ScAl₃ in Pm3̄m, Al-rich by 0.2 at.% | RPBE + transition-state theory with r²SCAN vibrations (remark: the same calculation in r2SCAN missed its lab check on diffusion in compounds; a lower path may exist) | activation energy for net-transport (not tracer) diffusion of Al at 300 °C 2.35 eV | lg D of Al at 100 °C, mass-transport diffusivity rather than tracer diffusivity, D in cm² s⁻¹ -32.4 | lg D of Al at 300 °C, mass-transport diffusivity rather than tracer diffusivity, D in cm² s⁻¹ -21.3 | lg D of Al at 400 °C, mass-transport diffusivity rather than tracer diffusivity, D in cm² s⁻¹ -18.2
Rh in Fm-3m, kink in the B step (close-packed, with a triangular microfacet) on the (111) surface, unreconstructed, from the vicinal (13 15 7) surface with kinks 9.3 Å apart and terraces 7.7 Å wide, for the Rh atom with 6 neighbours within 3.20 Å | PBEsol | displacement Δz from the ideal bulk site along the outward normal of the vicinal surface -0.15 angstrom | mean bond strain with respect to the bulk crystal -2.7 % | mean energy of the filled d states (EF set to zero) -2.19 eV
3C-SiC in F4̄3m, Al_C center, charge state +3, 2 unpaired electrons, off-site Al resembling a vacancy-interstitial pair, free-carrier scattering neglected, defect concentration 1 × 10²⁰ cm⁻³, 300 K, RTA | r²SCAN + T-matrix and Boltzmann transport (remark: this method missed its lab check on dopants that give free carriers; the defect's scattering is probably a little low; leaves out scattering by the defect's spin or reorientation; may not be converged in the phonon mesh) | phonon frequency at 50% cumulative lattice thermal conductivity 1.9 THz | phonon MFP Λ at κ_cum/κL = 50% 3700 nm
gas-phase dissociative electron attachment e⁻ + Ni(EtCp)H → Ni(EtCp)⁻ + H | B2GP-PLYP-D3(BJ)//ωB97X-D3(BJ) (remark: not checked against measurements; a ground state's spin is unsure) | thermochemical threshold Eth(0 K) 1.57 eV
Al₃GaP₄ in P4̄3m, Mo_Al center, ordered alloy | r²SCAN with HSE06 band edges | highest stable charge state 1 e | lower end of the stable charge-state range -1 e
gaseous SnCl2(C2H4), name: dichloro(ethylene)tin | PBE0-D3(BJ)//ωB97X-D3(BJ) (remark: not checked against measurements) | vertical IP 9.29 eV | IP_ad 8.82 eV | vertical electron affinity (VEA) 0.65 eV | AEA (anion consists of loosely bound fragments) 1.41 eV | vertical detachment energy of the anion (weakly bound fragments) 1.84 eV
MoO2I2 in C2/c | rev-vdW-DF2 (remark: has imaginary modes) | nearest I–Mo separation 2.724 angstrom | nearest I–O separation 3.296 angstrom | nearest Mo–O separation 1.758 angstrom | d_min(O-O) 2.655 angstrom
amorphous InGaZnO₄ quenched at 270 K/ps, Zn atom (with a share of the trapped electrons; neighbours O at 2.02, 2.04 and 2.19 Å; nearest metal Ga at 2.64 Å; 1.73 Å from the defect) at an O vacancy (charge 0; the missing O was bonded to 1 In, 2 Ga and 1 Zn; nearest metals Ga at 1.5 Å, Zn at 1.7 Å, Ga at 2.4 Å, In at 2.5 Å and In at 3.5 Å) | r2SCAN (remark: a learned potential made the glass) | sphere-projected s population difference for the same atom (defective minus defect-free) 0.05